{"formula": "Ti4CN (100)", "sg": "#65", "case": "14.1 Å film", "xc": "DFT (r2SCAN)", "work function [eV]": 3.63}
{"formula": "NbAs", "sg": "I41md", "case": "(110) surface, 8.5 Å film", "xc": "DFT-PBE", "work function [eV]": 3.98}